Calculated properties

1. zinc-blende PbTe: TPSS calculated energy band gap 0.80 eV; vs measured: PbTe (phase not stated): band gap = 0.3 eV (298 K, from conductivity slope or optical absorption edge, not stated which)
2. TiSi (space group P4/mmm, No. 123): GAM lowest q = 0 optical phonon frequency ν_opt (minus sign if imaginary) 314.9 cm⁻¹
3. CsFeF6 (space group R-3m, No. 166): DFT (r2SCAN) lowest q = 0 optical phonon frequency ν_opt (minus sign if imaginary) -37.58 cm⁻¹
4. CTiV (space group P-3m1), 2 + 2 superlattice: DFT-PBEsol bulk modulus K 183 GPa
5. Nb6Cd3Ag (space group Amm2, No. 38): DFT-PBEsol density of electronic states g(E) within roughly 0.4 eV on either side of the Fermi level 0.641 states/eV per atom, GH 50.41 GPa, VRH Young's modulus 133.9 GPa, ω_max(Γ) of the simulation cell 239.0 cm⁻¹, Voigt-Reuss-Hill Poisson ratio ν_VRH 0.328, isotropic aggregate VP 4.645 km/s
6. Fe4Al3 (space group I4/mmm, No. 139), uniaxial strain ∥ [001]: +4.5%: DFT (LDA) net spin moment 1.07 Bohr magnetons per atom
7. InGa2As2Sb (space group P3m1, No. 156): DFT (r2SCAN) cell volume per atom 26.8 Å³ per atom
8. VNi2 (space group Cmcm, No. 63): MACE-MPA-0 (machine-learned potential) bulk modulus K 195 GPa
9. LaRh2Si2C (space group I4/mmm, No. 139), at the lattice parameters of LaRh2Si2N: hybrid DFT (HSE06) density of electronic states g(E) within roughly 0.2 eV on either side of the Fermi level 0.376 states/eV per atom
10. ordered Zn0.5Cd0.5SiP1.5As0.5 (space group P1, No. 1): vdW-DF3-opt2 hole conductivity effective mass (directional harmonic mean) 0.267 m0, energy of mixing ΔE_mix (reference states: Zn2Si2P3As and Cd2Si2P3As, both in space group C2) 11.44 meV/atom
11. Mg6TeS5 (space group Cm, No. 8): PET-OMat-S+D3(BJ) (machine-learned potential) lowest q = 0 optical phonon frequency ν_opt (minus sign if imaginary) 82.90 cm⁻¹
12. Mn2YBiO6 (space group R3, No. 146): PBEsol+SOC highest spin magnetic moment among all atomic sites 3.890 μ_B, highest atom-resolved orbital moment mL in absolute value 0.019 μ_B
13. Y2PtSi (space group Amm2, No. 38): DFT (r2SCAN) cell volume per atom 22.3 Å³ per atom
14. Sr2Ru2NiIrAs4 (space group C222, No. 21), -3.6% biaxial strain parallel to (010): vdW-DF3-opt2 cell volume per atom 19.1 Å³ per atom
15. Zr2TiTe2 (space group Cmcm, No. 63): r²SCAN+D3(BJ) density of electronic states g(E) within roughly 0.4 eV on either side of the Fermi level 0.636 states/eV per atom, ω_max(Γ) of the simulation cell 237.6 cm⁻¹, energy of mixing ΔE_mix (reference states: Zr3Te2 and Ti3Te2, both in space group I4/mmm) 40.32 meV/atom
16. CrPt2Ni (space group P4/mmm, No. 123): DFT (r2SCAN) net spin moment 0.97 Bohr magnetons per atom
17. MnGa4 (space group Im-3m, No. 229): DFT-PBEsol net spin moment 0.00 Bohr magnetons per atom
18. Hf3TaRh2 (space group P4/mmm, No. 123): DFT-PBEsol room-temperature resistivity 25.9 uOhm cm
19. Ca2VAsO7 (space group Cm, No. 8), uniaxial strain ∥ [100]: -0.5%: DD-r²SCANH calculated energy band gap 7.00 eV
20. ordered Cd0.25Hg0.75Se0.25Te0.75 (space group R3m, No. 160): N12 single-crystal elastic constant C44 12.18 GPa, Voigt-Reuss-Hill Poisson ratio ν_VRH 0.339, isotropic aggregate VP 2.826 km/s, polycrystalline transverse sound velocity 1.396 km/s, Debye temperature derived from elastic moduli 144.5 K
21. Co6CuRuAl4 (space group I4mm): DFT-PBEsol cell volume per atom 11.6 Å³ per atom
22. CsYTlInI6 (space group R3, No. 146): DFT-PBEsol polycrystalline transverse sound velocity 0.669 km/s, Debye temperature derived from elastic moduli 62.59 K
23. CaAlGa3O7 (space group P1): hybrid DFT (HSE06) (remark: doubtful: it includes the strain energy of another functional's geometry) energy of mixing ΔE_mix (reference states: CaGa4O7 and CaAl4O7, both in space group C2/c) 2.311 meV/atom
24. CuPtAg4 (space group C2/m, No. 12): DFT (LDA) bulk modulus K 166 GPa
25. Mg3HfZr2Ir3Al3 (space group Imm2): vdW-DF3-opt1 E_form -0.65 eV atom⁻¹
26. TiV2SiC4 (space group P3m1, No. 156): vdW-DF-C09 (remark: doubtful: it includes the strain energy of another functional's geometry) E_form -0.02 eV atom⁻¹
27. NaAl2S3I (space group Cm, No. 8), -1.5% biaxial strain parallel to (001): DFT-PBEsol calculated energy band gap 2.33 eV
28. Ga3B2As5 (space group I-4m2, No. 119): DD-r²SCANH calculated direct band gap 0.913 eV
29. Mg4CuGa (space group I422, No. 97), -3% biaxial strain parallel to (100): DFT (LDA) (remark: doubtful) strain-induced change in total energy 7.400 meV/atom
30. AcCuTeO6 (space group P312, No. 149): r²SCANh net spin moment 0.22 Bohr magnetons per atom
31. CaNi3Al2 (space group P6/mmm, No. 191), P = 8 GPa: DFT (r2SCAN) lowest q = 0 optical phonon frequency ν_opt (minus sign if imaginary) 32.51 cm⁻¹
32. AuGeTe4 (space group C2/m, No. 12), +2.4% equibiaxial strain in (010), other strain components zero: DFT (r2SCAN) (remark: without LO-TO splitting) highest phonon wavenumber at q = 0 (without LO–TO splitting) 160 cm⁻¹